Calculated properties

Task: estimate the r2SCAN meta-GGA result for an O atom (bonded to 2 Ga and 1 Zn; 2.83 Å from the defect) at an O vacancy holding one H (charge -1; as H on metal; the missing O was bonded to 1 Ga and 3 Zn; nearest metals Zn at 2.0 Å, Ga at 2.0 Å, In at 2.1 Å, Zn at 2.8 Å and Ga at 2.9 Å) in a-InGaZnO₄ cooled at a rate of 3 × 10¹² K/s (remark: not checked against measurements; a learned potential made the glass; metals trap two of the electrons, and in HSE06 such forms are almost never as stable as charge +1; without the cell's charged background, about 0.2 eV higher per unit of positive charge; with the core hole its sign may differ).
Answer: initial-state O 1s binding-energy shift (relative to its element's mean in the defect-free film) 0.24 eV and initial-state O 1s binding-energy shift (relative to the same atom without the defect) 0.20 eV